## reaction Mo(PhMe)2(g) + 28 N2O(g) → Mo(s) + 14 CO2(g) + 8 H2(g) + 28 N2(g)
CCSD(T) with measured sublimation enthalpies results
enthalpy of reaction at 298 K: -84.43 eV

## reaction Ru(CH2CHCHCH2)(PhEt)(g) + 24 H2O(g) → Ru(s) + 12 CO2(g) + 32 H2(g), PhEt: ethylbenzene
ωB97M(2) with measured sublimation enthalpies results
remark: the same calculation in ωB97M-V missed its lab check
enthalpy of reaction at 298 K: 9.38 eV

## reaction Ir(MeCp)(chd)(g) + 12 (CH3)2NNH2(g) → Ir(s) + 12 CH3NCH2(g) + 12 HCN(g) + 39/2 H2(g), chd: 1,3-cyclohexadiene
CCSD(T) with measured sublimation enthalpies results
enthalpy of reaction at 298 K: 13.92 eV

## reaction Rh(CH2CHCHCH2)Cp(g) + 47/2 O3(g) → Rh(s) + 9 CO2(g) + 47/2 O2(g) + 11/2 H2O(g)
ωB97M-V with measured sublimation enthalpies results
remark: this method missed its lab check
enthalpy of reaction at 298 K: -96.89 eV